Crystal  Case  Method  Remark  Result
Ga dangling bond (backed by two As and one O) with added O near the interface of Al2O3 on cation-terminated In0.5Ga0.5As(001)  0.4 Å into In0.5Ga0.5As from interface 1 (cation-terminated top (001) face of In0.5Ga0.5As, in contact with Al2O3)  DFT-HSE06  one site in one model; the passivant also bonds to other atoms  net spin moment of the cell at charge -1 0.00 μB; shortest bond length of the O atom, to Al, charge state -1 1.746 angstrom; net atomic charge on the O atom from IAO population analysis, charge state -1 -0.88 e
missing O atom near the interface of a SiO2 film on Si(111)  2.4 Å deep in the a-SiO2 layer measured from interface 1, bonded to 2 Si  DFT-HSE06  one site in one model; the carrier is trapped on other atoms nearby; its rebonding leaves an atom further out short of a bond  net spin moment of the cell at charge +1 1 μB; minimum Si–Si distance across the vacancy (q = +1) 5.38 angstrom; highest Hirshfeld atomic spin density, on Si, q = +1 0.55 μB
a C vacancy near the interface of nitrided SiO2 on the polar faces of 4H-SiC  0.8 Å into the 4H-SiC from interface 2, the C face, (000-1), of 4H-SiC against nitrided SiO2, at a site bonded to 1 O + 3 Si  DFT-HSE06  one site in one model; the defect moves or rebonds away from this site  net spin moment of the cell at charge +2 0.00 μB; shortest interatomic distance across the vacant site, O-Si, for charge state q = +2 1.85 angstrom
V_O–2H complex near the interface of m-HfO2(001) on a-SiO2  a-SiO2 side of interface 1, d = 6.2 Å  DFT-HSE06  one site in one model  net spin moment of the cell at charge 0 0.00 μB
N on O's site with added H near the interface of amorphous Al2O3 on amorphous InGaZnO4  0.6 Å into the amorphous InGaZnO4 from interface 2  DFT-HSE06  one site in one model  net spin moment of the cell at charge 0 0.00 μB